First-principles data

We ran GGA-PBEsol on scandium vanadium arsenide (ScV3As5) in P-62m, #189 (at a pressure of 4 GPa) and found that its a is 7.835 Å, its unit-cell parameter c is 3.651 Å, its calculated density is 4.897 g/cm^3, its mean nearest-neighbour (NN) spacing is 2.345 Å, its shortest Sc–neighbor distance in the first coordination shell is 2.624 Å and its maximum distance from Sc to its first-shell neighbors is 2.624 Å.

We ran PBE+U on LiNiGeO4 in Cmcm and found that its a is 5.368 Å, its unit-cell parameter b is 8.848 Å and its unit-cell parameter c is 6.177 Å.

When lithium calcium phosphide (LiCaP) in P-62m, #189 is calculated with GGA-PBEsol, the a is 6.909 Å, the unit-cell parameter c is 4.108 Å, the calculated density is 2.288 g/cm^3, the mean nearest-neighbour (NN) spacing is 2.738 Å, the shortest Li–neighbor distance in the first coordination shell is 2.623 Å and the maximum distance from Li to its first-shell neighbors is 3.258 Å.

When strontium hafnium titanium oxide (Sr3HfTiO7) in I4mm, #107 (-1.2% biaxial strain parallel to (001)) is calculated with r²SCAN, the a is 3.970 Å, the unit-cell parameter c is 20.73 Å, the calculated density is 6.113 g/cm^3, the mean nearest-neighbour (NN) spacing is 2.129 Å, the shortest Sr–neighbor distance in the first coordination shell is 2.453 Å and the maximum distance from Sr to its first-shell neighbors is 2.888 Å.